{"compound": "bare, unpassivated (101) surface of the anatase polymorph of TiO2", "system": "F atom (bonded to Cl, and to Ti of the surface; one of 2 alike) of intact adsorbed ClF3, coverage 0.86 per nm²", "method": "HSE06 ΔSCF on r2SCAN+rVV10 geometries", "remark": "its lab check passed, but had no case like this; at best metastable, as a reacted form is lower; less sure, as electrons probably drifted into a level that the hole pulls down", "binding energy Eb of the fluorine 1s level with respect to the vacuum level of the surface without adsorbates (calibrated to one measured line) [eV]": 690.55}
{"compound": "hydroxylated hexagonal La2O3(0001) (10.0 OH/nm²)", "system": "F atom (bonded to La of the surface; accepting 3 H bonds from O) of reacted F2 (split into 2 × F (on La)), coverage 0.83 per nm²", "method": "r2SCAN ΔSCF on r2SCAN+rVV10 geometries", "remark": "its lab check passed, but had no case like this; one of several forms of this termination; the surface is metastable, as it has a lower form; other products may be lower; a little less sure, as it converged slowly", "binding energy Eb of the fluorine 1s level with respect to the vacuum level of the surface without adsorbates (calibrated to one measured line) [eV]": 686.59}
{"compound": "β-Si3N4(0001) carrying 6.0 F nm⁻² and 6.0 NH nm⁻²", "system": "surface F atom (bonded to Si, and to Al of the adsorbate; level with the adsorbate-free surface's top heavy atom) beside intact adsorbed AlMe3, coverage 0.67 per nm²", "method": "r2SCAN ΔSCF on r2SCAN+rVV10 geometries", "remark": "its lab check passed, but had no case like this; at best metastable, as a reacted form is lower", "binding energy Eb of the fluorine 1s level with respect to the vacuum level of the surface without adsorbates (calibrated to one measured line) [eV]": 692.64}
{"compound": "bare Si0.5Ge0.5(100) in the p(2×2) buckled-dimer reconstruction", "system": "F atom (in F3Si; bonded to Si; one of 3 alike) of reacted SiF4 (split into F3Si (on Ge) and F (on Si)), coverage 0.82 per nm²", "method": "HSE06 ΔSCF on r2SCAN+rVV10 geometries", "remark": "its lab check passed, but had no case like this; one random arrangement of the alloy; other products may be lower", "binding energy Eb of the fluorine 1s level with respect to the vacuum level of the surface without adsorbates (calibrated to one measured line) [eV]": 691.62}